| Crystal | Space group | Method | HSE06 electronic dielectric constant |
|---|---|---|---|
| TlRuI3 | Pnma | HSE06, on the structure from r2SCAN+rVV10 | 7.08 |
| In6MoO12 | R-3 | HSE06, on the structure from r2SCAN | 4.78 |